First-principles data

formula; symmetry; case; theory; remark; conduction band minimum below the vacuum level [eV]
VPtSe₄; -; P replacing Se (P_Se) (site 3 of 4) in a sheet, 12.5% P doping; HSEsol; doubtful; 4.72
BaCaZnP2; Cmc21; (100) surface, 6.3 Å film; HSE12s+SOC; -; 2.61
YAgS2; P2/m; (100) surface, 6.5 Å film; DFT-HSE06; -; 2.52
orthorhombic IrAsTe (010); No. 29; 6.2 Å thick film; DFT-r2SCAN; -; 4.35
LaAl3O6; C2/c; (001) surface, 8.2 Å film; DFT-r2SCAN; -; 2.37
trigonal Hg₂Zn₂S₃Te (112̄0); No. 156; 4.0 Å thick film; DFT-HSE06; -; 3.34
monoclinic Pb₃SnS₄ (010); No. 12; 8.3 Å thick film; r2SCAN+SOC; -; 3.65
rhombohedral ordered In₀.₈Ga₀.₂As (112̄0); No. 160; 4.2 Å thick film; DFT-r2SCAN; -; 3.51
RbScO₂; -; (110)-cut slab, slab thickness of about 10 Å, indexed in the ordered cell, Rb atoms nearest the surface replaced with Cs; DFT-PBEsol; -; 1.41
BaZnP; C2/m; (010) surface, 12.5 Å film; BEEF-vdW; -; 2.83
trigonal LiGeBiTe₃ (112̄0); No. 156; 4.3 Å thick film; DFT-r2SCAN; -; 3.46
tetragonal ordered Ga₀.₂Al₀.₈N (100); No. 82; 7.0 Å thick film; HSEsol; -; 4.91
monoclinic K₂HgSeTe (010); No. 11; 9.1 Å thick film; HISS+SOC; -; 2.47
CsSrBr3; R-3; (11-20) surface, 8.1 Å film; DFT-PBEsol; -; 2.25
tetragonal YSc₂N₃ (100); No. 129; 9.8 Å thick film; DFT-r2SCAN; -; 2.32
monoclinic ZrBrCl; No. 11; 2D slab, number of layers: 1; HSE03; -; 3.86